{"compound": "amorphous InGaZnO4", "system": "O atom (neighbours Zn at 1.91 Å (which has 4 O), Zn at 2.06 Å (5 O), In at 2.09 Å (5 O), In at 2.28 Å (6 O)), defect-free, quenched sample 6, 1 eV broadening, energy scale calibrated to ZnO's measured peak", "method": "r2SCAN with half a core hole", "remark": "not checked against measurements; a learned potential made the glass", "X-ray absorption cross-section σ at O K-edge peak 1 of 5 [Mb]": 1.17, "cross section at the 2nd of 5 maxima in the O K-edge NEXAFS [Mb]": 0.73, "peak absorption cross section σ_peak at the oxygen K edge (3rd peak out of 5) [Mb]": 0.76, "σ_peak (O K-edge, peak 4 of 5) [Mb]": 0.66, "σ_peak (O K-edge, peak 5 of 5) [Mb]": 0.74}
{"compound": "amorphous SiO2 film surface with an areal OH density of 4.1/nm²", "system": "reaction Mo(CO)6 → Mo(CO)5* + CO at a full inhibitor layer of acetic acid (bound by AcOH + OH* → C2H3O2* + H2O; 3.4 per nm²), less one molecule per cell,, 1.45 nm² cell", "method": "HSE06-D3(BJ)//r2SCAN+rVV10", "remark": "not checked against measurements; one patch of a glass that a learned potential made; the slab has a lower form", "apparent activation energy relative to the separated reactants [eV]": 0.71, "activation energy E_a referenced to the adsorbed state [eV]": 1.36, "change in transition-state energy on inhibition, inhibited minus uninhibited, most favourable site on each surface [eV]": 0.45, "adsorbed-product state energy with respect to the isolated reactants [eV]": 0.43, "overall energy change of reaction from isolated reactants to isolated products [eV]": 0.60}